Computed values

We ran vdW-DF3-opt2 on Ge2S2SeTe (space group P3m1) and found that its density of states within about 0.2 eV of the Fermi level is 0.405 states/eV per atom.

We ran SG4 on BaSrZn2In2 (space group P-3m1) and found that its density of states within about 0.2 eV of the Fermi level is 0.475 states/eV per atom.

We ran TM on Ag2AsS3 (space group Imm2) (remark: doubtful: it relaxed to a cell whose proportions differ from the given one's by over 8%) and found that its density of states within about 0.2 eV of the Fermi level is 0.505 states/eV per atom.

We ran WC on Pd2AuAl3 (space group P4/mmm) (using the Pd2NiAl3 cell parameters) and found that its density of states within about 0.2 eV of the Fermi level is 0.237 states/eV per atom.

We ran r2SCAN+rVV10 on CoNiAg4 (space group P4/mmm) and found that its density of states within about 0.2 eV of the Fermi level is 0.599 states/eV per atom, its spin polarisation near the Fermi level is -43.64 % and its largest spin moment on one atom is 2.084 μB.

We ran SOGGA on NiSn (space group P63/mmc) (using the PtSn cell parameters) and found that its density of states within about 0.2 eV of the Fermi level is 0.687 states/eV per atom, its mean Fermi velocity is 5.616 10⁵ m/s and its largest spin moment on one atom is 0.000 μB.

When SrPd2Sn2 (space group C2/m) is calculated with DFT-LDA, the density of states within about 0.2 eV of the Fermi level is 0.462 states/eV per atom.

When ZrTi2CuO (space group I4/mcm) (using the ZrTi2PdO cell parameters) is calculated with HISS, the density of states within about 0.2 eV of the Fermi level is 0.516 states/eV per atom.

When Sc2NiAs (space group Amm2) is calculated with GGA-PBEsol, the density of states within about 0.2 eV of the Fermi level is 0.665 states/eV per atom and the mean Fermi velocity is 2.622 10⁵ m/s.

When Pb2CuAuO4 (space group P4/mmm) (on the lattice of Ba2CuAuO4) is calculated with LAK, the density of states within about 0.2 eV of the Fermi level is 0.506 states/eV per atom.

When TiAg (space group Pmma) is calculated with LAK, the density of states within about 0.2 eV of the Fermi level is 0.709 states/eV per atom, the mean Fermi velocity is 3.986 10⁵ m/s, the spin polarisation near the Fermi level is -3.08 % and the largest spin moment on one atom is 1.001 μB.

When Ti4CdC2P (space group P-6m2) is calculated with r²SCAN, the density of states within about 0.2 eV of the Fermi level is 0.562 states/eV per atom.

When AuGeSiP3 (space group Cm) (on the lattice of AgGeSiP3) is calculated with GGA-PBEsol, the density of states within about 0.2 eV of the Fermi level is 0.130 states/eV per atom.

When PdTe (space group Cmcm) is calculated with LDA+SOC, the density of states within about 0.2 eV of the Fermi level is 0.442 states/eV per atom and the mean Fermi velocity is 5.235 10⁵ m/s.

We ran optB88-vdW+SOC on MnSn (space group P6/mmm) and found that its density of states within about 0.2 eV of the Fermi level is 0.540 states/eV per atom, its largest spin moment on one atom is 2.344 μB and its largest orbital moment on one atom, in size is 0.028 μB.

We ran mBEEF on HfVInN (space group P-3m1) (using the HfTiInN cell parameters) and found that its density of states within about 0.2 eV of the Fermi level is 0.515 states/eV per atom.

When NbRu2Al (space group Fm-3m) is calculated with r2SCAN+rVV10, the density of states within about 0.2 eV of the Fermi level is 0.046 states/eV per atom.

We ran AM05 on Sc6O (space group P-31m) (-4.5% uniaxial strain parallel to [0001]) and found that its density of states within about 0.2 eV of the Fermi level is 1.353 states/eV per atom, its energy relative to the unstrained cell is 15.72 meV/atom and its uniaxial stress, positive in tension is -5.635 GPa.

We ran BEEF-vdW on Hf2Sn2O (space group P4/mmm) and found that its density of states within about 0.2 eV of the Fermi level is 0.437 states/eV per atom.

We ran rVV10 on MoV2S6 (space group R-3) (using the MoSn2S6 cell parameters) and found that its density of states within about 0.2 eV of the Fermi level is 0.699 states/eV per atom, its spin polarisation near the Fermi level is 99.64 % and its largest spin moment on one atom is 1.632 μB.

When VAuGa (space group P-62m) is calculated with optB86b-vdW+SOC (remark: not the ground state), the density of states within about 0.2 eV of the Fermi level is 0.986 states/eV per atom, the largest spin moment on one atom is 2.069 μB and the largest orbital moment on one atom, in size is 0.017 μB.

We ran DFT-LDA on Sn2Te3 (space group P-3m1) and found that its density of states within about 0.2 eV of the Fermi level is 0.469 states/eV per atom.

We ran DFT-LDA on YZrIn4 (space group F-43m) and found that its density of states within about 0.2 eV of the Fermi level is 0.538 states/eV per atom.

We ran HSE06+D3(BJ) on PtNiSe4 (space group P2/m) (using the PtNiS4 cell parameters) and found that its density of states within about 0.2 eV of the Fermi level is 0.284 states/eV per atom.

We ran GGA-PBEsol on Hf2Mo (space group P-3m1) and found that its density of states within about 0.2 eV of the Fermi level is 1.184 states/eV per atom, its shear modulus (Hill average) is 39.43 GPa, its Young's modulus (Hill average) is 108.6 GPa, its elastic constant C11 is 202.0 GPa, its elastic constant C12 is 143.6 GPa and its elastic constant C13 is 102.1 GPa.

We ran r2SCAN+D3(BJ) on Ge2Sb2O (space group Cmc21) and found that its density of states within about 0.2 eV of the Fermi level is 0.044 states/eV per atom.

We ran r²SCAN on RhGa (space group Pm-3m) (using the CoGa cell parameters) and found that its density of states within about 0.2 eV of the Fermi level is 0.276 states/eV per atom and its mean Fermi velocity is 5.884 10⁵ m/s.

We ran GGA-PBEsol on BaMg2Cu2 (space group I4/mmm) (-0.75% uniaxial strain along [001]) and found that its density of states within about 0.2 eV of the Fermi level is 0.578 states/eV per atom, its energy relative to the unstrained cell is 0.215 meV/atom and its uniaxial stress, positive in tension is -0.254 GPa.

We ran DFT-LDA on Ag3Au5 (space group Amm2) and found that its density of states within about 0.2 eV of the Fermi level is 0.306 states/eV per atom.

When Ta2Ni3Ir (space group R-3m) is calculated with HSE (remark: doubtful: the average over energy may be far from the value at the Fermi level itself, and can even change the other way), the density of states within about 0.2 eV of the Fermi level is 0.822 states/eV per atom.

We ran HSE on Ba4LiZn (space group P4/mmm) and found that its density of states within about 0.2 eV of the Fermi level is 0.973 states/eV per atom, its shear modulus (Hill average) is 6.08 GPa, its Young's modulus (Hill average) is 15.37 GPa, its elastic constant C11 is 24.12 GPa, its elastic constant C12 is 4.93 GPa and its elastic constant C13 is 5.90 GPa.

When AgCuCl6 (space group R-3) is calculated with DFT-LDA, the density of states within about 0.2 eV of the Fermi level is 1.015 states/eV per atom, the shear modulus (Hill average) is 7.23 GPa, the Young's modulus (Hill average) is 20.29 GPa, the elastic constant C11 is 43.20 GPa, the elastic constant C12 is 22.06 GPa and the elastic constant C13 is 37.71 GPa.